Simulation summary

Task: estimate the HSE06 result for a V_S^0 center (site 2 of 2) in La4GeAsS2 (P2/m) (supercell size: 32 atoms, reference: pure elements) (remark: doubtful: it includes the strain energy of another functional's geometry).
Answer: formation energy 4.95 eV

Q: What does r2SCAN give for a Li_Au center in manganese gold carbide (Mn2AuC) (R-3m) (doped with 25% lithium)?
A: The density of states within about 0.4 eV of the Fermi level is 0.389 states/eV per atom, the spin polarisation near the Fermi level is -48.35 %, the net spin moment of the cell is 22.43 μB and the largest spin moment on one atom is 2.936 μB.